r2SCAN run on WO3 (P2_1/c, monoclinic) (remark: without LO-TO splitting) finished: top zone-centre optical mode = 1045 1/cm
r2SCAN run on K3Gd(BH4)6 (P2_1/c, monoclinic) finished: NN B–H separation = 1.21 angstrom, NN Gd–H separation = 2.31 angstrom, NN K–H separation = 2.62 angstrom
HSE06 with spin–orbit coupling run on K2PbP4O12 (I-4), holes finished: Seebeck coefficient at 600 K and a carrier concentration of 1e+18 cm⁻³ = 648 uV/K, Seebeck coefficient at 600 K and a carrier concentration of 1e+19 cm⁻³ = 451 uV/K, Seebeck coefficient at 600 K and a carrier concentration of 1e+20 cm⁻³ = 258 uV/K, Seebeck coefficient at 600 K and a carrier concentration of 1e+21 cm⁻³ = 100 uV/K
PBEsol with spin–orbit coupling run on LaAuIn (P-62m, hexagonal) finished: plasma frequency = 2.6 eV, square root of the mean-square Fermi velocity = 0.37 ×10⁶ m/s, N(E_F) for both spins = 0.45 per eV per atom, Eliashberg coupling constant λ = 0.26, transport EPC parameter = 0.28, phonon energy at 50% of the integrated transport EPC strength λ_tr = 9.5 meV
r2SCAN+rVV10 run on Ba2LuInSe5 (Cmc2_1, orthorhombic) finished: F_vib(50 K) = 21 meV per atom, F_vib(100 K) = 14 meV per atom, F_vib(200 K) = -13 meV per atom, F_vib(298 K) = -51 meV per atom, F_vib(600 K) = -213 meV per atom, F_vib(1000 K) = -488 meV per atom
r2SCAN run on ScSi3 (Cmcm, orthorhombic) finished: ħω_p,a = 6.1 eV, ω_p (E ∥ b) = 3.6 eV, plasma energy along the c axis = 6.2 eV
HSE06 run on AgZnNi2F8 (C2/m) finished: high-frequency dielectric constant = 2.71, RI = 1.65, optical anisotropy Δn = 0.139, normal-incidence reflectance below the band gap = 0.060, electronic polarisability = 12.6 Å³ per formula unit
r2SCAN run on Ag2CuP2O7 (C2/c, monoclinic) (remark: without LO-TO splitting) finished: top zone-centre optical mode = 1157 1/cm